When Sc4O (space group Cmce) is calculated with MACE-MPA-0 (machine-learned potential), the compression modulus is 83 GPa.
We ran DFT-PBEsol on Ta_W in Sr2CaWN4 (space group Pmn2_1) (1 of 4 replaced) and found that its theoretical widest gap in the density of states around EF is 2.096 eV and its theoretical energy separation between the highest filled and lowest empty states is 0.000 eV.
We ran DFT-HSE06 on TiVO4 (space group Pmc2_1) and found that its theoretical energy gap is 2.30 eV.
We ran LDA+U on Cd3Zn4O7 (space group Cm) and found that its theoretical energy separation between the highest filled and lowest empty states is 0.159 eV.